Crystal	Case	Method	Remark	Result
clean Ir(100) surface after uptake of 20.4 F atoms/nm²	reaction 1/2 F2(g) → F(surface), 1.18 nm² cell	rev-vdW-DF2//r²SCAN+rVV10	r2SCAN+rVV10 missed its lab check; a rebuilt layer, which a real surface needn't reach	mean reaction energy (from zero up to this coverage) -2.20 eV; mean reaction energy (from 13.6 per nm² up to this coverage) -1.58 eV
F-covered HfN(100) at a coverage of 9.8 F atoms/nm², starting from the clean surface	reaction F(g) → F(surface), 0.81 nm² cell	r²SCAN+rVV10	not checked against measurements; a rebuilt layer, which a real surface needn't reach; r2SCAN+rVV10's magnetism here may be an artefact	mean reaction energy (from zero up to this coverage) -6.15 eV
Ge(110), with one H on each top Ge atom, after replacing 6.6 H per nm² by Br	reaction H(surface) + HBr(g) → Br(surface) + H2(g), 1.36 nm² cell	rev-vdW-DF2//r²SCAN+rVV10	r2SCAN+rVV10 missed its lab check on metals	mean reaction energy (from zero up to this coverage) -0.72 eV; mean reaction energy (from 4.4 per nm² up to this coverage) -0.46 eV
clean Ag(111) surface after uptake of 4.6 S atoms/nm²	reaction 1/2 S2(g) → S(surface), 0.86 nm² cell	r²SCAN+rVV10	this method missed its lab check; a rebuilt layer, which a real surface needn't reach	mean reaction energy (from zero up to this coverage) -1.39 eV; mean reaction energy (from 3.5 per nm² up to this coverage) -1.27 eV
H-covered NbN(100) at a coverage of 5.2 H atoms/nm², starting from the clean surface	reaction H(g) → H(surface), 0.78 nm² cell	RPBE//r²SCAN+rVV10	not checked against measurements; a rebuilt layer, which a real surface needn't reach	mean reaction energy (from zero up to this coverage) -2.21 eV
clean Mo(211) surface after uptake of 8.3 Br atoms/nm²	reaction HBr(g) → Br(surface) + 1/2 H2(g), 0.97 nm² cell	RPBE//r²SCAN+rVV10	r2SCAN+rVV10 missed its lab check; r2SCAN+rVV10's magnetism here may be an artefact	mean reaction energy (from zero up to this coverage) -1.64 eV
restructured clean β-Si3N4(0001) after a surface uptake of 6.0 HF nm⁻²	reaction HF(g) → HF(surface, split or whole), 1.50 nm² cell	(RPA+rSE)@PBEsol//r²SCAN+rVV10	not checked against measurements; a rebuilt layer, which a real surface needn't reach; its edge-sharing tetrahedra may be unusually reactive	mean reaction energy (from zero up to this coverage) -4.02 eV
initially bare GaAs(110), after adsorbing 11.8 Cl per nm²	reaction 1/2 Cl2(g) → Cl(surface), 1.35 nm² cell	r²SCAN+rVV10	this method missed its lab check on metals; a rebuilt layer, which a real surface needn't reach	mean reaction energy (from 8.9 per nm² up to this coverage) -1.35 eV
O-covered InP(110) at a coverage of 0.7 O atoms/nm², starting from the clean surface	reaction H2O(g) → O(surface) + H2(g), 1.47 nm² cell	RPBE//r²SCAN+rVV10	r2SCAN+rVV10 missed its lab check on metals; this coverage is unstable against its neighbours, or a lower structure was missed	mean reaction energy (from zero up to this coverage) 0.80 eV
tetragonal SrTiO3(001) with SrO termination, initially bare, after exchange of 5.0 O/nm², each for 2 F	reaction O(surface) + F2(g) → 2 F(surface) + 1/2 O2(g), 1.21 nm² cell	RPBE//r²SCAN+rVV10	not checked against measurements; a rebuilt layer, which a real surface needn't reach	mean reaction energy (from zero up to this coverage) -5.56 eV
clean amorphous Al2O3 surface after O-to-S exchange at 0.9 sites per nm²	reaction O(surface) + H2S(g) → S(surface) + H2O(g), 1.11 nm² cell	r²SCAN+rVV10	not checked against measurements; one patch of a glass that a learned potential made	mean reaction energy (from zero up to this coverage) 0.18 eV
clean Ru(10-10) surface after uptake of 4.4 Cl atoms/nm²	reaction HCl(g) → Cl(surface) + 1/2 H2(g), 0.92 nm² cell	RPBE//r²SCAN+rVV10	r2SCAN+rVV10 missed its lab check; its electronic state is in doubt; r2SCAN+rVV10's magnetism here may be an artefact	mean reaction energy (from zero up to this coverage) -1.32 eV
initially bare GaN(10-10), after replacing 3.0 N per nm² by 3 F each	reaction N(surface) + 3 HF(g) → 3 F(surface) + NH3(g), 0.99 nm² cell	RPBE//r²SCAN+rVV10	not checked against measurements	mean reaction energy (from zero up to this coverage) -2.98 eV; mean reaction energy (from 2.0 per nm² up to this coverage) -2.33 eV
clean Nb(110) surface after uptake of 6.5 I atoms/nm²	reaction 1/2 I2(g) → I(surface), 0.92 nm² cell	rev-vdW-DF2//r²SCAN+rVV10	r2SCAN+rVV10 missed its lab check	mean reaction energy (from zero up to this coverage) -2.66 eV; mean reaction energy (from 4.3 per nm² up to this coverage) -2.22 eV
initially bare ZrN(100), after replacing 1.2 N per nm² by 3 F each	reaction N(surface) + 3/2 F2(g) → 3 F(surface) + 1/2 N2(g), 0.84 nm² cell	r²SCAN+rVV10	not checked against measurements	mean reaction energy (from zero up to this coverage) -12.11 eV
rearranged form of bare C54-TiSi2(001), after adsorbing 5.1 N per nm²	reaction N(g) → N(surface), 1.57 nm² cell	rev-vdW-DF2//r²SCAN+rVV10	not checked against measurements; a rebuilt layer, which a real surface needn't reach	mean reaction energy (from zero up to this coverage) -6.70 eV
initially bare Si0.5Ge0.5(100), with buckled dimers (p(2×2)), after adsorbing 6.5 HF per nm²	reaction HF(g) → HF(surface, split or whole), 1.23 nm² cell	r²SCAN+rVV10	this method missed its lab check on metals; a rebuilt layer, which a real surface needn't reach; one random arrangement of the alloy	mean reaction energy (from zero up to this coverage) -2.21 eV; mean reaction energy (from 4.9 per nm² up to this coverage) -1.60 eV
initially bare diamond(100), with symmetric dimers (2×1), after adsorbing 1.0 HF per nm²	reaction HF(g) → HF(surface, split or whole), 1.01 nm² cell	RPBE//r²SCAN+rVV10	r2SCAN+rVV10 missed its lab check on metals; r2SCAN+rVV10's magnetism here may be an artefact	mean reaction energy (from zero up to this coverage) -2.71 eV
HCl/Cu2O(111) (14.5 molecules nm⁻² adsorbed on the clean surface)	reaction HCl(g) → HCl(surface, split or whole), 1.24 nm² cell	(RPA+rSE)@PBEsol//r²SCAN+rVV10	not checked against measurements; a rebuilt layer, which a real surface needn't reach	mean reaction energy (from zero up to this coverage) -1.23 eV
clean Rh(111) surface after uptake of 1.3 S atoms/nm²	reaction S(g) → S(surface), 0.75 nm² cell	r²SCAN+rVV10	this method missed its lab check; r2SCAN+rVV10's magnetism here may be an artefact	mean reaction energy (from zero up to this coverage) -5.75 eV
(000-1) face of 4H-SiC with one H on each top C atom, after adsorbing 6.1 O atoms per nm²	reaction H2O(g) → O(surface) + H2(g), 0.98 nm² cell	rev-vdW-DF2//r²SCAN+rVV10	r2SCAN+rVV10 missed its lab check on metals; a rebuilt layer, which a real surface needn't reach; on the hexagonally stacked one of this polytype's two terraces; this coverage is unstable against its neighbours, or a lower structure was missed	mean reaction energy (from zero up to this coverage) 0.08 eV
clean Pd(111) surface after uptake of 1.3 Br atoms/nm²	reaction HBr(g) → Br(surface) + 1/2 H2(g), 0.79 nm² cell	RPBE//r²SCAN+rVV10	r2SCAN+rVV10 missed its lab check; its electronic state is in doubt; r2SCAN+rVV10's magnetism here may be an artefact	mean reaction energy (from zero up to this coverage) -0.83 eV
clean Cu(100) surface after uptake of 1.0 F atoms/nm²	reaction HF(g) → F(surface) + 1/2 H2(g), 1.01 nm² cell	rev-vdW-DF2//r²SCAN+rVV10	r2SCAN+rVV10 missed its lab check	mean reaction energy (from zero up to this coverage) -0.26 eV
pristine rutile SnO2(110) after adsorption of 0.8 HBr/nm²	reaction HBr(g) → HBr(surface, split or whole), 1.29 nm² cell	RPBE//r²SCAN+rVV10	not checked against measurements; sensitive to the slab's thickness	mean reaction energy (from zero up to this coverage) -1.64 eV